Calculated properties

We ran B1WC on ordered ZnS0.25Te0.75 (#160) and found that its calculated minimum direct energy gap is 1.377 eV.
We ran BEEF-vdW on ordered MgSn2S2.5Se0.5 (#25) (using the Mg2Pb4S5Se cell parameters) and found that its calculated minimum direct energy gap is 0.918 eV.
When MgPb2S3 (#71) is calculated with GGA-PBEsol, the calculated minimum direct energy gap is 1.236 eV.
When AgCuGa2Se4 (I-4) (at 4 GPa) is calculated with PBE0-1/3, the calculated minimum direct energy gap is 2.866 eV.
We ran HISS on K2Na2TiTe4 (#21) and found that its calculated minimum direct energy gap is 2.543 eV.
We ran sX-LDA on Ba2SrSO6 (#225) (P = 3 GPa) and found that its calculated minimum direct energy gap is 5.556 eV.
We ran SCAN0 on Li2PtS2 (#36) and found that its calculated minimum direct energy gap is 3.666 eV.
When Rb2Na2ThO4 (#12) is calculated with DD-r2SCANH, the calculated minimum direct energy gap is 4.923 eV.